Computed values

Task: estimate the DFT-PBEsol result for Mg2SnO4 (space group #36).
Answer: mean atomic volume 10.7 A^3/atom

Q: What does B3PW91 give for KSbO2 (space group #15)?
A: The calculated energy band gap is 3.37 eV.

Task: estimate the LDA (VWN) result for 1T-NbTe2 (at 1 GPa).
Answer: DOS within ~0.2 eV of E_F 0.681 states/eV per atom and mean Fermi speed 4.313 10⁵ m/s

Task: estimate the r2SCAN+rVV10 result for La3CuSnSe7 (space group P63) (-4.5% uniaxial strain along [11-20]).
Answer: energy relative to the unstrained structure 10.34 meV/atom and uniaxial stress σ (positive in tension) -2.278 GPa

Task: estimate the DFT-HSE06 result for AlB2P3 (space group #156) (at 2.5 GPa) (remark: doubtful).
Answer: calculated min. direct gap 1.552 eV

Q: What does DFT-PBEsol give for Mg2ZnN2 (space group #139) (-1.2% biaxial strain in the (100) plane)?
A: The energy relative to the unstrained structure is 4.221 meV/atom and the half-trace of the in-plane stress tensor (compression negative) is -4.306 GPa.

Q: What does DFT-HSE06 give for YNbSi (space group P4/nmm)?
A: The mean atomic volume is 20.7 A^3/atom.

Q: What does DFT-PBEsol give for EuMn2Bi2 (space group #164) (remark: not the ground state)?
A: The mean atomic volume is 27.1 A^3/atom.